Computed values

Crystal; Functional; Remark; Result
Cr3Ca on amorphous ZrO2; r2SCAN; a learned potential made the glass; "workfunction of the detached gate metal 2.96 eV; work of separation with slabs frozen at the interface geometry 3.12 J/m²"
trigonal SrMg2Bi2(0001) with an orthorhombic palladium diselenide (001) overlayer; r2SCAN+rVV10 with HSE06 band edges; -; valence band offset (PdSe2 relative to SrMg2Bi2) -0.943 eV